compound & system & theory & remark & result \\
\hline
amorphous In-Ga-Zn-O (In:Ga:Zn = 5:1:6) & In atom (bonded to 6 O; 3.75 Å from the defect) at an O vacancy holding two H (charge 0; as two H on metals; the missing O was bonded to 2 In and 1 Ga; nearest metals Ga at 1.8 Å, In at 2.1 Å, Zn at 3.0 Å, In at 3.2 Å and Zn at 3.4 Å) & LAK on r2SCAN geometries & such values missed their lab check, which had only other elements; a learned potential made the glass; includes a lasting rearrangement of the glass & C_Q(¹¹⁵In) 250 MHz \\
amorphous In-Ga-Zn oxide (In:Ga:Zn = 10:1:1) & In atom (bonded to 6 O; 3.96 Å from the defect) at an O vacancy holding one H (charge -1; as H on metal; the missing O was bonded to 2 In and 1 Ga; nearest metals Ga at 2.0 Å, In at 2.7 Å, In at 3.0 Å, In at 3.1 Å and In at 3.4 Å) & LAK on r2SCAN geometries & such values missed their lab check, which had only other elements; a learned potential made the glass; it may ionize in a larger cell; metals trap two of the electrons, and in HSE06 such forms are almost never as stable as charge +1; includes a lasting rearrangement of the glass & C_Q(¹¹⁵In) 155 MHz \\
In$_{2}$O$_{3}$ (amorphous) & In atom (bonded to 5 O; 2.92 Å from the defect) at an O vacancy holding one H (charge -1; as H on metal; the missing O was bonded to 3 In; nearest metals In at 1.8 Å, In at 1.9 Å, In at 2.2 Å, In at 3.5 Å and In at 3.5 Å) & r2SCAN & such values missed their lab check, which had only other elements; a learned potential made the glass; it may ionize in a larger cell; metals trap two of the electrons, and in HSE06 such forms are almost never as stable as charge +1 & C_Q(¹¹⁵In) -241 MHz; η (EFG) 0.49 \\
low-density amorphous InGaZnO$_{4}$ (5.24 g/cm³) & In atom (bonded to 5 O; 3.25 Å from the defect) at an O vacancy holding two H (charge 0; as two H on metals; the missing O was bonded to 2 Ga and 2 Zn; nearest metals Ga at 1.8 Å, Zn at 2.1 Å, Ga at 2.7 Å, Zn at 2.7 Å and Zn at 3.6 Å) & r2SCAN & such values missed their lab check, which had only other elements; a learned potential made the glass; includes a lasting rearrangement of the glass & C_Q(¹¹⁵In) -229 MHz; η (EFG) 0.45 \\